F_O defect in amorphous InGaZnO₄, O site originally coordinated by Ga (1.82 Å), Zn (2.01 Å) and In (2.11 Å) by DD-PBE0 (remark: a learned potential made the glass; not checked against measurements; one site in one model) => reaction energy Er for occupying the vacant O site from ½F₂ (charge state going from 0 to +1, electron chemical potential at the CBM, negative if downhill) -3.72 eV, reaction energy Er for occupying the vacant O site from ½F₂ (charge state going from +2 to +1, electron chemical potential at the CBM, negative if downhill) -4.93 eV